Simulation summary

formula	case	method	remark	result
H₂O/AlN(101̄0)-(NH₂,H) with one NH₂ on every top Al and one H on every top N	associative (non-dissociative) adsorption at 1.08 nm⁻²	ωB97M-V//r2SCAN+rVV10	not checked against measurements	adsorption energy, negative when adsorption is favourable -0.53 eV
adsorbed MoF₆ on Mo(110) with preadsorbed F at 7.1 atoms/nm²	lateral cell area: 1.12 nm²	optB88-vdW//rev-vdW-DF2	the same calculation in rev-vdW-DF2 missed its lab check on clean surfaces; the layer rearranges into a higher form than its reference, and a lower one may exist; an adsorbed state may be short-lived	surface binding energy of the adsorbate, E_b (negative if bound) -2.07 eV; ΔΔE_ads vs. clean surface (positive = weaker binding) 0.74 eV
H2 adsorbed on a free monolayer of MoS2	coverage 0.72 per nm², intact	HSE06-D3//r2SCAN+rVV10	not checked against measurements	adsorption energy, negative when adsorption is favourable -0.06 eV
SiH₂Cl₂ on Cl-terminated Si₀.₅Ge₀.₅(100)-(2×1), with one Cl per dimer atom	associative (non-dissociative) adsorption at 0.82 nm⁻²	rev-vdW-DF2//r2SCAN+rVV10	not checked against measurements; one random arrangement of the alloy	adsorption energy, negative when adsorption is favourable -0.22 eV
1,2,4-triazole adsorbed on amorphous SiO2 with 4.1 Si-CH3 per nm²	coverage 0.69 per nm², intact	RPBE-D3//r2SCAN+rVV10	not checked against measurements; one small patch, and a learned potential made the glass	adsorption energy, negative when adsorption is favourable -0.53 eV
B2H6 adsorbed on 4H-SiC(0001), with one H on each top Si atom	coverage 1.02 per nm², intact	r2SCAN+rVV10	not checked against measurements	adsorption energy, negative when adsorption is favourable -0.16 eV
acetic acid adsorbed on Ru(0001), with a full layer of H in fcc hollows	associative (non-dissociative) adsorption at 0.99 nm⁻²	vdW-DF2	not checked against measurements	adsorption energy, negative when adsorption is favourable -0.30 eV
NF₃ on the Si(100)-(2×1):H surface, one H on every dimer atom	associative (non-dissociative) adsorption at 0.85 nm⁻²	RPBE-D3//r2SCAN+rVV10	not checked against measurements; at best metastable, as a reacted form is lower in r2SCAN+rVV10	adsorption energy, negative when adsorption is favourable -0.06 eV
InMe3 adsorbed on a free monolayer of WSe2	associative (non-dissociative) adsorption at 0.66 nm⁻²	rev-vdW-DF2//r2SCAN+rVV10	not checked against measurements	adsorption energy, negative when adsorption is favourable -0.50 eV
CH₃CCH(ads) on Rh(211)	-	optB88-vdW//rev-vdW-DF2	the same calculation in rev-vdW-DF2 missed its lab check	surface binding energy of the adsorbate, E_b (negative if bound) -2.95 eV; E_form using CH₄ gas and H₂ gas as references 1.82 eV
NEt3 adsorbed on bare Cu2O(111)	associative (non-dissociative) adsorption at 0.81 nm⁻²	RPBE-D3//r2SCAN+rVV10	-	adsorption energy, negative when adsorption is favourable -1.97 eV
SiCl₄ adsorbed on the (101̄0) face of β-Si₃N₄ carrying 4.5 × 10¹⁴ cm⁻² NH₂ and 4.5 × 10¹⁴ cm⁻² NH	associative (non-dissociative) adsorption at 0.76 nm⁻²	HSE06-D3//r2SCAN+rVV10	not checked against measurements	adsorption energy, negative when adsorption is favourable -1.04 eV
InCp adsorbed on hydroxylated α-Al2O3(0001), with 15.3 bridging OH per nm²	associative (non-dissociative) adsorption at 0.73 nm⁻²	RPBE-D3//r2SCAN+rVV10	not checked against measurements	adsorption energy, negative when adsorption is favourable -0.58 eV
AlHMe2 adsorbed on bare cubic TaN(100), distorted	associative (non-dissociative) adsorption at 0.65 nm⁻²	r2SCAN+rVV10	this method missed its lab check; the thin slab distorts; counts from the monomer, though the vapour can be largely dimers; the surface is metastable, as it has a lower form	adsorption energy, negative when adsorption is favourable -2.92 eV
Ir(acac)3 adsorbed on Si-terminated IrSi(011) (axes b < a < c)	acac: acetylacetonate	rev-vdW-DF2	this method missed its lab check	surface binding energy of the adsorbate, E_b (negative if bound) -1.97 eV; E_f (vs. Ir(s), CH₄(g), H₂O(g), H₂(g)) 15.31 eV
Al(iPr-amd)(C2H5)2 adsorbed on Al-terminated θ-CuAl2(001)	iPr-amd: N,N'-diisopropylacetamidinate	optB88-vdW//rev-vdW-DF2	the same calculation in rev-vdW-DF2 missed its lab check	surface binding energy of the adsorbate, E_b (negative if bound) -1.19 eV; E_f (vs. Al(s), CH₄(g), NH₃(g), H₂(g)) 6.67 eV